Computed values

r²SCAN+rVV10 predicts that I4/mmm NbPd3 (001) on a Fd-3m HfW2 (100) substrate has an interface separation energy of 5.51 J m-2, a minimum interfacial distance of 2.61 angstrom and a contact potential difference Φ(NbPd3) − Φ(HfW2) of 0.604 eV.
r²SCAN+rVV10 predicts that I4_1/amd Sn (101) on an Im-3m Ra (110) substrate has an interface separation energy of 1.53 J m-2, a minimum interfacial distance of 3.49 angstrom and a contact potential difference Φ(Sn) − Φ(Ra) of 2.11 eV.
r²SCAN+rVV10 with HSE06 band edges gives P-3m1 Ho2O2Se(01-11) on R-3m Bi2Te3(0001), fit 2 (remark: 4f levels left out) a valence band offset Ev(Ho2O2Se) − Ev(Bi2Te3) of 0.213 eV and a conduction band offset Ec(Ho2O2Se) − Ec(Bi2Te3) of 2.91 eV.
r²SCAN+rVV10 gives a vertical MgI2/WTe2 heterostructure of monolayers an E_bind of 12.1 meV/Å^2, an interlayer spacing of 3.90 angstrom and an interface dipole (ID) of -0.0885 eV.
HSE06 + spin-orbit coupling predicts that the junction between Ge0.625Si0.375 and Ge0.875Si0.125 on a (110) Si substrate has a conduction band offset Ec(Si0.125Ge0.875) − Ec(Si0.375Ge0.625) of 0.000640 eV, a valence band offset Ev(Si0.375Ge0.625) − Ev(Si0.125Ge0.875) of -0.248 eV, a calculated energy gap of Ge0.625Si0.375 of 0.575 eV and a calculated energy gap of Ge0.875Si0.125 of 0.328 eV.
r²SCAN+rVV10 with HSE06 band edges predicts that Fm-3m CdO(100) on I-4 Cu2ZnSnS4(001) has a valence band offset Ev(CdO) − Ev(Cu2ZnSnS4) of -0.582 eV and a conduction band offset Ec(CdO) − Ec(Cu2ZnSnS4) of -1.03 eV.
r²SCAN+rVV10 with HSE06 band edges predicts that Cmc21 K2S3(100) on Pnma Ca2Si(001) has a valence band offset Ev(K2S3) − Ev(Ca2Si) of -1.72 eV and a conduction band offset Ec(K2S3) − Ec(Ca2Si) of -0.0303 eV.
r2SCAN predicts that a GaN channel with an amorphous Si0.2Hf0.8O2 dielectric (remark: a learned potential made the glass) has a ρ (insulator) of 7.29 g cm⁻³ and an electronic dielectric constant of the gate insulator of 3.51.